HSE12s+SOC predicts that the (110) surface of tetragonal Pt3CuAl2 (P4/mmm) (4.0 Å thick film) has a vacuum work function of 4.78 eV.

GGA-PBEsol gives the (101) surface of tetragonal V3CoNi2 (P4/mmm) (9.8 Å thick film) a vacuum work function of 4.51 eV.

v2-sregTM predicts that the (11-20) surface of hexagonal Rh2Zn4GeSi (P-6m2) (10.2 Å thick film) has a vacuum work function of 4.77 eV.

GGA-PBEsol predicts that the (110) surface of monoclinic La2Fe2P2N (C2/m) (3.5 Å thick film) has a vacuum work function of 2.72 eV.

mBEEF gives the (100) surface of SrRuAgP (P4/nmm) (4.0 Å film) a vacuum work function of 4.00 eV.

GGA-PBEsol predicts that the neutral V_{In} defect in a sheet of InSb2Te4 (28-atom supercell) has a vacuum work function of 4.56 eV.

GGA-PBEsol predicts that the (11-20) surface of hexagonal Ti4NiGaN2 (P-6m2) (7.4 Å thick film) has a vacuum work function of 3.28 eV.

r2SCAN-L gives the (010) surface of monoclinic CoRhAs2 (P2_1/m) (3.5 Å thick film) a vacuum work function of 4.95 eV.

optB88-vdW predicts that the (101) surface of tetragonal Ta3Mo4 (I4/mmm) (9.5 Å thick film) has a vacuum work function of 3.48 eV.

HSE predicts that the (001) surface of MoSi2-type OsAl2 (12.4 Å thick film) (remark: doubtful) has a vacuum work function of 2.84 eV.

HSE gives the (11-20) surface of Ru2Co3Ni (P3m1) (6.5 Å film) (remark: doubtful) a vacuum work function of 4.37 eV.

DFT-LDA predicts that the (100) surface of tetragonal Pd7AlGe2 (I4/mmm) (6.0 Å thick film) has a vacuum work function of 4.90 eV.

HISS gives the (100) surface of tetragonal Co2AgCu (I4/mmm) (5.3 Å thick film) (remark: doubtful) a vacuum work function of 4.08 eV.

GGA-PBEsol gives the (110) surface of tetragonal Sc2ZrPd3 (P4/mmm) (6.8 Å thick film) a vacuum work function of 3.69 eV.

r²SCAN predicts that the (10-10) surface of trigonal Ti5V7 (P-3m1) (4.3 Å thick film) has a vacuum work function of 4.01 eV.

optB88-vdW gives a (001) film of LaPtGa2 (about 9 Å thick (on the ordered crystal's own axes), with Sn for the outermost Ga) a vacuum work function of 4.32 eV.

HSEsol gives the (10-10) surface of hexagonal CaCu2Ge (P6_3/mmc) (7.1 Å thick film) a vacuum work function of 3.30 eV.

PBEsol+U+SOC gives a (001) film of Ba2Sr2Zn (film thickness ~13 Å, plane indexed on the ordered lattice, Ca replacing the outermost Sr atoms) a vacuum work function of 2.74 eV.

r²SCAN predicts that the (10-10) surface of hexagonal LaIrSn (P-62m) (6.4 Å thick film) has a vacuum work function of 2.42 eV.

GGA-PBEsol predicts that the (100) surface of Ag8Ge (I4/mmm) (17.2 Å film) has a vacuum work function of 4.23 eV.

DFT-LDA gives the (0001) surface of trigonal Pt2NiCu9 (P-3m1) (18.8 Å thick film) a vacuum work function of 5.37 eV.

GGA-PBEsol predicts that a (111) film of WMo (about 7 Å thick, with Ru for the outermost W) has a vacuum work function of 4.55 eV.

r²SCAN gives a (110) film of Au2Al (thickness ~8 Å, Mg replacing the outermost Al atoms) (remark: doubtful) a vacuum work function of 4.30 eV.

DFT-LDA predicts that the (11-20) surface of rhombohedral Ba2PtAl (R3m) (8.9 Å thick film) has a vacuum work function of 2.77 eV.